With rev-vdW-DF2, we obtain for the reaction MoO2Cl2* → MoOCl2* + O* on Mo(321) precovered with 10.8 H per nm² (1.11 nm² cell) (remark: this method missed its lab check on clean surfaces' barriers; the layer rearranges into a higher form than its reference, and a lower one may exist) an apparent activation barrier, referenced to the gas-phase reactant of -4.05 eV and an ETS(covered) − ETS(clean), both relative to the gas phase of 1.84 eV. With r²SCAN+rVV10//rev-vdW-DF2, we obtain for the reaction SiH3OC(CH3)(CHC(CH3)(O))* → acac* + SiH3* on Ir(211) (acac: acetylacetonate) (remark: the same calculation in rev-vdW-DF2 missed its lab check; the path may rise further; the barrier may be far too high, as the path may not begin at the reactant's lowest pose; it probably has a faster way to split; only an estimate, as no saddle converged; a reactant or product has no intact minimum; further bonds break past the saddle) an apparent activation barrier, referenced to the gas-phase reactant of -2.98 eV. Calculations on the decomposition of surface-bound H₂O to surface-bound OH and H on Ru(10-15) with 13.3 coadsorbed O atoms per nm² (slab cell with a surface area of 1.35 nm²) with rev-vdW-DF2 (remark: this method missed its lab check on clean surfaces' barriers; the barrier may be too high, as the path starts above the reactants' lowest state; the layer rearranges into a higher form than its reference, and a lower one may exist; the search may have missed a lower arrangement of the layer) yield an apparent activation barrier, referenced to the gas-phase reactant of 1.32 eV and an ETS(covered) − ETS(clean), both relative to the gas phase of 1.66 eV. Calculations on bond scission in AlH(CH₃)₂* to give AlH(CH₃)* and CH₃* on Al-terminated θ-CuAl₂(001) with a pre-existing acac adlayer of 2.2 ligands per nm² (1.83 nm² cell, acac: acetylacetonate) with RPBE//rev-vdW-DF2 (remark: the layer has a lower arrangement that the search missed; the surface itself rearranges; counts from the reactant's rearranged layer; the top lies below the separated reactants or products) yield an apparent activation barrier, referenced to the gas-phase reactant of -0.35 eV. With rev-vdW-DF2, we obtain for the decomposition of adsorbed SiH₃N(C(CH₃)(NCH₃))(CH₃) to adsorbed SiH₂N(C(CH₃)(NCH₃))(CH₃) and adsorbed H over Rh(111) (remark: this method missed its lab check; it probably has a faster way to split; only an estimate, as no saddle converged; a reactant or product has no intact minimum) an apparent activation barrier, referenced to the gas-phase reactant of -0.53 eV. With r²SCAN+rVV10//rev-vdW-DF2, we obtain for the reaction SiBr2I2* → SiBrI2* + Br* on Si-terminated TiSi(210) (axes b < c < a) (remark: the same calculation in rev-vdW-DF2 missed its lab check; an earlier saddle may be higher; it probably has a faster way to split; the saddle is mainly another motion than the bond's breaking) an apparent activation barrier, referenced to the gas-phase reactant of -1.91 eV. With RPBE//rev-vdW-DF2, we obtain for Al(CH₃CH(CH₂)CH₃)I2* → AlI₂* + CH₃CH(CH₂)CH₃* on the Al-terminated Al₃Ti(110) surface an apparent activation barrier, referenced to the gas-phase reactant of -0.39 eV. Calculations on SiCl₃OCH(CH₂N(CH₃)₂)(CH₃)* → SiCl₂OCH(CH₂N(CH₃)₂)(CH₃)* + Cl* on the Si-terminated NiSi₂(111) surface with RPBE//rev-vdW-DF2 yield an apparent activation barrier, referenced to the gas-phase reactant of 1.29 eV. With RPBE//rev-vdW-DF2, we obtain for the decomposition CH₃Cl* → CH₃* + Cl* over Si-terminated PtSi(011), indexed with b < a < c an apparent activation barrier, referenced to the gas-phase reactant of 0.80 eV. With RPBE//rev-vdW-DF2, we obtain for the reaction Sc(Me-amd)Cp2* → Sc(CH3NC(CH3)NCH2)Cp2* + H* on Al/Sc-terminated Al3Sc(111) (Me-amd: N,N'-dimethylacetamidinate) an apparent activation barrier, referenced to the gas-phase reactant of 1.41 eV. Calculations on the reaction HBr* → Br* + H* on Si-terminated C54-TiSi2(111) precovered with 8.8 Br per nm² (slab cell with a surface area of 1.36 nm²) with optB88-vdW//rev-vdW-DF2 (remark: the same calculation in rev-vdW-DF2 missed its lab check on clean surfaces' barriers; the layer has a lower arrangement that the search missed; the surface itself rearranges; the layer rearranges into a higher form than its reference, and a lower one may exist; the search may have missed a lower arrangement of the layer; may include a further rebuilding of the surface; the layer is metastable) yield an apparent activation barrier, referenced to the gas-phase reactant of 0.65 eV. Calculations on SiBr₄_ads → SiBr₃_ads + Br_ads on silicon-terminated TaSi₂(10-12) with RPBE//rev-vdW-DF2 yield an apparent activation barrier, referenced to the gas-phase reactant of 0.84 eV. Calculations on the reaction Si2H6* → SiH3SiH2* + H* on Si-terminated Mo3Si(110) with rev-vdW-DF2 (remark: this method missed its lab check; the barrier may be too low, as DFT didn't follow the whole path) yield an apparent activation barrier, referenced to the gas-phase reactant of -1.39 eV. Calculations on the reaction AlHI2* → AlHI* + I* on Al/Co-terminated CoAl(110) with RPBE//rev-vdW-DF2 (remark: the barrier may be too low, as DFT didn't follow the whole path) yield an apparent activation barrier, referenced to the gas-phase reactant of -1.98 eV. Calculations on the dissociation of adsorbed CO₂ into adsorbed CO and O on the Al/Ir-terminated IrAl(110) surface with RPBE//rev-vdW-DF2 yield an apparent activation barrier, referenced to the gas-phase reactant of 0.50 eV. With optB88-vdW//rev-vdW-DF2, we obtain for AlH₂Cl(ads) → AlH₂(ads) + Cl(ads) on Al-terminated γ-TiAl(110) (remark: the same calculation in rev-vdW-DF2 missed its lab check) an apparent activation barrier, referenced to the gas-phase reactant of -1.52 eV. With r²SCAN+rVV10//rev-vdW-DF2, we obtain for CH₃OH(ads) → CH₃(ads) + OH(ads) on ScSi(010) (Sc/Si termination, cell axes c < a < b) (remark: the same calculation in rev-vdW-DF2 missed its lab check) an apparent activation barrier, referenced to the gas-phase reactant of -0.18 eV. With RPBE//rev-vdW-DF2, we obtain for the reaction SiH3CH3* → CH3* + SiH3* on Ni/Si-terminated NiSi(111) an apparent activation barrier, referenced to the gas-phase reactant of 1.66 eV. With optB88-vdW//rev-vdW-DF2, we obtain for the reaction C2H2* → CHC* + H* on Hf/N-terminated HfN(100) (remark: the same calculation in rev-vdW-DF2 missed its lab check) an apparent activation barrier, referenced to the gas-phase reactant of -0.99 eV. Calculations on MoO₂Cl₂(a) → MoOCl₂(a) + O(a) on Si-terminated t-MoSi₂(112) predosed to a coverage of 7.3 H atoms/nm² (slab cell with a surface area of 1.24 nm²) with optB88-vdW//rev-vdW-DF2 (remark: the same calculation in rev-vdW-DF2 missed its lab check on clean surfaces' barriers; the surface itself rearranges; the layer rearranges into a higher form than its reference, and a lower one may exist) yield an apparent activation barrier, referenced to the gas-phase reactant of -2.29 eV. Calculations on the reaction Ru(acac)3* → Ru(CH3C(O)CC(CH3)O)(acac)2* + H* on Al-terminated RuAl(100) precovered with 1.2 acac per nm² (1.61 nm² cell, acac: acetylacetonate) with optB88-vdW//rev-vdW-DF2 (remark: the same calculation in rev-vdW-DF2 missed its lab check on clean surfaces' barriers; the barrier may be too high, as the path starts above the reactants' lowest state; any barrier to entering the layer is left out) yield an apparent activation barrier, referenced to the gas-phase reactant of -1.97 eV. With r²SCAN+rVV10//rev-vdW-DF2, we obtain for the reaction Si3H8* → SiH3SiH2* + SiH3* on Si-terminated CoSi2(111) (remark: the same calculation in rev-vdW-DF2 missed its lab check) an apparent activation barrier, referenced to the gas-phase reactant of 0.24 eV. Calculations on the reaction HCOOH* → HCOO* + H* on Cu(111) with RPBE//rev-vdW-DF2 yield an apparent activation barrier, referenced to the gas-phase reactant of 0.84 eV. With RPBE//rev-vdW-DF2, we obtain for the dissociation of adsorbed SiCl₃N(CH₃)₂ into adsorbed SiCl₂N(CH₃)₂ and Cl on the Co/Si-terminated CoSi(100) surface (remark: DFT didn't follow the whole path) an apparent activation barrier, referenced to the gas-phase reactant of 0.83 eV. With r²SCAN+rVV10//rev-vdW-DF2, we obtain for the decomposition of surface-bound WOBr₄ to surface-bound WBr₄ and oxygen adatom on W(110) (remark: the same calculation in rev-vdW-DF2 missed its lab check; only an estimate, as no saddle converged; a reactant or product has no intact minimum) an apparent activation barrier, referenced to the gas-phase reactant of -5.78 eV. With RPBE//rev-vdW-DF2, we obtain for the reaction Si3H8* → SiH3SiH2* + SiH3* on Ru/Si-terminated CsCl-type RuSi(110) (remark: the barrier may be too low, as DFT didn't follow the whole path; it probably has a faster way to split) an apparent activation barrier, referenced to the gas-phase reactant of -1.23 eV.